Computed values

Compound	Symmetry	Case	Functional	Average volume per atom [Å3/atom]
Sn2GeSi9	P3m1, #156	-1.2% strain applied along the [0001] axis	PBEsol	22.1